Calculated properties

formula; case; functional; remark; energy of the heaped or upright form relative to the flat-lying form [eV]
a 2-atom Cu cluster on θ-TaN(0001), with a full layer of NH in the places of the next N; unreacted with the surface; GGA-PBEsol; "the same calculation in r2SCAN+rVV10 missed its lab check; an idealized termination"; 0.22
Ag_6 on clean RuO₂(110); unreacted with the surface; GGA-PBEsol; "the same calculation in r2SCAN+rVV10 missed its lab check; the slab's magnetism may be an artefact"; 0.07
a 2-atom Ti cluster on β-Si3N4(10-10) with 4.5 NH2 and 4.5 NH per nm²; unreacted with the surface; r2SCAN+rVV10; "this method missed its lab check; may include a change of the surface itself; rests on an intact structure that is metastable against reacting with the surface; the flat form isn't level"; 0.14
a 5-atom Ta cluster on α-cristobalite SiO2(101) with 2.4 OSiMe3 and 2.4 OH per nm²; unreacted with the surface; r2SCAN+rVV10; "this method missed its lab check; may include a change of the surface itself; an atom lies within the surface; the two forms lie at unlike depths, so it's no preference of shape; rests on an intact structure that is metastable against reacting with the surface; the flat form isn't level"; -2.60